Calculated properties

- adsorbed COOH on Me-amd-precovered (2.4 nm⁻²) Ru(10-15), 1.69 nm² cell, Me-amd: N,N'-dimethylacetamidinate: optB88-vdW//rev-vdW-DF2 (remark: the same calculation in rev-vdW-DF2 missed its lab check on clean surfaces; the clean surface's cell may differ in width) adsorption energy relative to that on the clean surface (positive = destabilized) -0.06 eV
- HCl adsorbed on Al-terminated RuAl(100) precovered with 5.6 Cl per nm², 1.07 nm² cell: RPBE//rev-vdW-DF2 (remark: the same calculation in rev-vdW-DF2 missed its lab check on clean surfaces; an adsorbed state may be short-lived; the search may have missed a lower arrangement of the layer; it binds differently on the clean surface) adsorption energy relative to that on the clean surface (positive = destabilized) -0.21 eV
- HCOO(ads) on Mo(321) precovered with cyclopentadienyl (Cp) groups at 2.4 per nm², 1.67 nm² of surface per periodic cell: RPBE//rev-vdW-DF2 (remark: the same calculation in rev-vdW-DF2 missed its lab check on clean surfaces; the layer has a lower arrangement that the search missed; the clean surface's cell may differ in width) adsorption energy relative to that on the clean surface (positive = destabilized) 0.61 eV
- CH3 adsorbed on Co/Si-terminated CoSi(100) precovered with 1.9 (EtCp) per nm², 1.56 nm² cell: rev-vdW-DF2 (remark: this method missed its lab check on clean surfaces; the clean surface's cell may differ in width) adsorption energy relative to that on the clean surface (positive = destabilized) 0.06 eV
- Ni(acac)2 adsorbed on Ni/Si-terminated NiSi(111) precovered with 2.6 H per nm², 1.54 nm² cell, acac: acetylacetonate: RPBE//rev-vdW-DF2 (remark: the same calculation in rev-vdW-DF2 missed its lab check on clean surfaces; it binds differently on the clean surface) adsorption energy relative to that on the clean surface (positive = destabilized) 0.11 eV
- atomic Si adsorbed on Ni-terminated δ-Ni2Si(100) (axes b < a < c) precovered with 13.4 Si per nm², 1.05 nm² of surface per periodic cell: r²SCAN+rVV10//rev-vdW-DF2 (remark: the same calculation in rev-vdW-DF2 missed its lab check on clean surfaces; the surface itself rearranges) adsorption energy relative to that on the clean surface (positive = destabilized) 0.41 eV
- Al(C2H5)3 on the CH3O-modified Al3Ta(110) slab (aluminum termination, initial CH3O surface density 8.6 per nm²), 1.4 nm² of surface per periodic cell: optB88-vdW//rev-vdW-DF2 (remark: the same calculation in rev-vdW-DF2 missed its lab check on clean surfaces; an adsorbed state may be short-lived; it may split as it lands; the layer has a lower arrangement that the search missed; it binds differently on the clean surface) adsorption energy relative to that on the clean surface (positive = destabilized) 0.53 eV
- CoCl adsorbed on the mixed aluminum/cobalt-terminated (110) face of CoAl already carrying 14.3 aluminum adatoms per square nanometer, 0.91 nm² of surface per periodic cell: optB88-vdW//rev-vdW-DF2 (remark: the same calculation in rev-vdW-DF2 missed its lab check on clean surfaces; the surface itself rearranges; an adsorbed state may be short-lived; the program warned about an electronic state) adsorption energy relative to that on the clean surface (positive = destabilized) -0.79 eV
- SiH3SiH2SiH2 adsorbed on Ru/Si-terminated CsCl-type RuSi(110) precovered with 6.2 CO per nm², 0.97 nm² of surface per periodic cell: RPBE//rev-vdW-DF2 (remark: the same calculation in rev-vdW-DF2 missed its lab check on clean surfaces; an adsorbate has partly split) adsorption energy relative to that on the clean surface (positive = destabilized) 2.05 eV
- MoF6 adsorbate on tetragonal MoSi2(112) (Si termination) precovered with N(CH3)2 at 3.2 nm⁻², 1.24 nm² of surface per periodic cell: rev-vdW-DF2 (remark: this method missed its lab check on clean surfaces; a ligand has nearly left the adsorbed molecule) adsorption energy relative to that on the clean surface (positive = destabilized) -0.05 eV
- atomic oxygen adsorbed on the Ir(111) surface at a cyclopentadienyl precoverage of 1.9 nm⁻², 1.61 nm² of surface per periodic cell: r²SCAN+rVV10//rev-vdW-DF2 (remark: the same calculation in rev-vdW-DF2 missed its lab check on clean surfaces; the layer has a lower arrangement that the search missed; the clean surface's cell may differ in width) adsorption energy relative to that on the clean surface (positive = destabilized) -0.01 eV
- MoBr4 adsorbed on Si-terminated Mo3Si(110) precovered with 14.8 H per nm², 1.35 nm² cell: rev-vdW-DF2 (remark: this method missed its lab check on clean surfaces; the layer rearranges into a higher form than its reference, and a lower one may exist; an adsorbed state may be short-lived; it may split as it lands) adsorption energy relative to that on the clean surface (positive = destabilized) 0.53 eV
- Ta(CH3)3Cl2 on the CH3-modified TaSi2(10-12) slab (silicon termination, initial CH3 surface density 6.5 per nm²), 1.53 nm² of surface per periodic cell: RPBE//rev-vdW-DF2 (remark: the same calculation in rev-vdW-DF2 missed its lab check on clean surfaces; the surface itself rearranges; it binds differently on the clean surface) adsorption energy relative to that on the clean surface (positive = destabilized) -0.49 eV
- SiHI2 on Si-terminated NbSi2(10-12) with 13.7 preadsorbed Si atoms per nm², 1.53 nm² of surface per periodic cell: RPBE//rev-vdW-DF2 (remark: the same calculation in rev-vdW-DF2 missed its lab check on clean surfaces; an adsorbed state may be short-lived; the layer has a lower arrangement that the search missed) adsorption energy relative to that on the clean surface (positive = destabilized) 0.09 eV
- RhH(CO)4(ads) on CO-precovered Rh(111) with a CO areal density of 6.0 × 10^14 cm⁻², 1.01 nm² of surface per periodic cell: optB88-vdW//rev-vdW-DF2 (remark: the same calculation in rev-vdW-DF2 missed its lab check on clean surfaces; a ligand is bound by another atom than usual; an adsorbed state may be short-lived; it may split as it lands; a bond is so stretched that an adsorbate may be little more than its pieces; it binds differently on the clean surface) adsorption energy relative to that on the clean surface (positive = destabilized) 0.38 eV
- SiH3SiHSiH3* on Si-terminated IrSi(011) (b < a < c) at a preadsorbed F coverage of 5.1 nm⁻², 1.57 nm² of surface per periodic cell: rev-vdW-DF2 (remark: this method missed its lab check on clean surfaces; a bond is so stretched that an adsorbate may be little more than its pieces; an adsorbed state may be short-lived; an adsorbate has partly split) adsorption energy relative to that on the clean surface (positive = destabilized) 0.06 eV
- Ti(N(CH3)2)4 adsorbed on Si-terminated C54-TiSi2(111) precovered with 3.9 N(CH3)2 per nm², 1.82 nm² of surface per periodic cell: RPBE//rev-vdW-DF2 (remark: the same calculation in rev-vdW-DF2 missed its lab check on clean surfaces; the search may have missed a lower arrangement of the layer; it binds differently on the clean surface) adsorption energy relative to that on the clean surface (positive = destabilized) 0.05 eV
- SiH3N(CH3)2 adsorbed on Si-terminated CoSi2(111) precovered with 6.3 CH2CHCH2 per nm², 1.12 nm² cell: rev-vdW-DF2 (remark: this method missed its lab check on clean surfaces; the surface itself rearranges; the search may have missed a lower arrangement of the layer; it binds differently on the clean surface) adsorption energy relative to that on the clean surface (positive = destabilized) 0.60 eV
- AlH3(N(CH3)3) adsorbed on Al/Ni-terminated NiAl(110) precovered with 2.4 dmap per nm², 1.64 nm² cell, dmap: 1-dimethylamino-2-propoxide: RPBE//rev-vdW-DF2 (remark: the same calculation in rev-vdW-DF2 missed its lab check on clean surfaces; the layer has a lower arrangement that the search missed; the clean surface's cell may differ in width) adsorption energy relative to that on the clean surface (positive = destabilized) 0.06 eV
- RhCl3 adsorbed on Si-terminated MnP-type RhSi(011) (axes b < a < c) precovered with 15.2 H per nm², 1.58 nm² cell: optB88-vdW//rev-vdW-DF2 (remark: the same calculation in rev-vdW-DF2 missed its lab check on clean surfaces; an adsorbed state may be short-lived; it may split as it lands) adsorption energy relative to that on the clean surface (positive = destabilized) 1.31 eV
- adsorbed IrF6 on IrAl(110) (mixed Al/Ir termination, CH3 precoverage 6.8 nm⁻²), 1.02 nm² of surface per periodic cell: RPBE//rev-vdW-DF2 (remark: the same calculation in rev-vdW-DF2 missed its lab check on clean surfaces; an adsorbed state may be short-lived; the surface itself rearranges; it may split as it lands) adsorption energy relative to that on the clean surface (positive = destabilized) 1.06 eV
- WOF3 adsorbed on Si-terminated tetragonal WSi2(112) precovered with 12.9 O per nm², 1.24 nm² cell: RPBE//rev-vdW-DF2 (remark: the same calculation in rev-vdW-DF2 missed its lab check on clean surfaces; the surface itself rearranges; the layer rearranges into a higher form than its reference, and a lower one may exist; an adsorbed state may be short-lived; may include a further rebuilding of the surface) adsorption energy relative to that on the clean surface (positive = destabilized) 2.20 eV